DFT-HSE06 run on BaHfN₂ [P4/nmm, No. 129] finished: formation energy = -1.49 eV/atom
DFT-HSE06 run on Mg₃Zn₃Se₂Te₄ [P3m1, No. 156] finished: formation energy = -0.93 eV/atom
DFT-r2SCAN run on RbICl₆ [R3̄m, No. 166] (remark: doubtful: two programs disagree under PBEsol) finished: volume = 31.1 Å³/atom
DFT-r2SCAN run on Ca₄Ag₃Ge [R3̄m, No. 166], 3 GPa finished: volume = 23.2 Å³/atom